Task: estimate the r2SCAN+rVV10 result for Na2CeAs2 (P-3m1).
Answer: formation energy from the elements -0.96 eV/atom

Task: estimate the r2SCAN+rVV10 result for C₁₈H₁₀Cl₂N₂ (No. 14).
Answer: formation energy from the elements -0.03 eV/atom

Task: estimate the r2SCAN meta-GGA result for Al₃Co₂La₅ (No. 63).
Answer: formation energy from the elements -0.29 eV/atom

Task: estimate the r2SCAN meta-GGA result for CuCo₆P₄ (No. 187).
Answer: formation energy from the elements -0.41 eV/atom

Q: What does r2SCAN meta-GGA give for ordered Ge₀.₅Si₀.₅ (No. 187)?
A: The formation energy from the elements is 0.02 eV/atom.

Task: estimate the r2SCAN+rVV10 result for Sn3SbTe4 (I4/mmm).
Answer: formation energy from the elements -0.18 eV/atom

Q: What does r2SCAN meta-GGA give for Ag2Au3Ge (P21/m)?
A: The formation energy from the elements is 0.02 eV/atom.

Q: What does r2SCAN+rVV10 give for C₁₂H₁₆N₆O₆ (No. 14)?
A: The formation energy from the elements is -0.16 eV/atom.